First-principles data

Compound, System, Theory, Bader charge of Ag [e], Hirshfeld moment of Ag [μB], Net spin moment [μB], Shortest Ag-S distance [Å]
"1H-MoS2 monolayer, free-standing, with two side-by-side S vacancies in the upper S plane and one Ag atom", where it lands from below, r²SCAN+rVV10, 0.54, 0.01, 1, 2.60